1. SnGe2C [R3m], +1% biaxial strain in the (0001) plane: r²SCAN εzz (z normal to the (0001) plane) -0.306 %
2. hafnium titanium sulfide (Hf2TiS6) [P-3m1], -2% biaxial strain in the (0001) plane: HSE06+D3 εzz (z normal to the (0001) plane) 0.626 %
3. TiF [R-3m], -2% biaxial strain in the (0001) plane: r2SCAN+D3(BJ) εzz (z normal to the (0001) plane) 1.466 %
4. Ge2SiSn [P3m1], +1% biaxial strain in the (0001) plane: r²SCAN εzz (z normal to the (0001) plane) -0.302 %
5. GeS2 (germanium disulfide) [P3121], +1.5% biaxial strain in the (0001) plane: HSE06 εzz (z normal to the (0001) plane) -0.433 %
6. BaPdCuGa [R3m], +1.5% biaxial strain in the (0001) plane: r²SCAN εzz (z normal to the (0001) plane) -0.694 %
7. CaScCu2Pb2 [P-3m1], +0.5% biaxial strain in the (0001) plane: r²SCAN εzz (z normal to the (0001) plane) -0.656 %
8. Sc2InN3 [P-3m1], -3.6% biaxial strain in the (0001) plane: r²SCAN εzz (z normal to the (0001) plane) 1.804 %
9. Hf3SSe2Te3 [P3m1], -1.5% biaxial strain in the (0001) plane: r2SCAN+D3(BJ) εzz (z normal to the (0001) plane) 0.795 %
10. La4Ti3O12 [R-3], +2.25% biaxial strain in the (0001) plane: r²SCAN εzz (z normal to the (0001) plane) -1.661 %
11. indium gallium aluminum nitride (InGaAl2N4) [R-3m], -1% biaxial strain in the (0001) plane: r²SCAN εzz (z normal to the (0001) plane) 0.308 %
12. CuPt-ordered AsGa2P, -0.5% biaxial strain in the (0001) plane: r²SCAN εzz (z normal to the (0001) plane) 0.225 %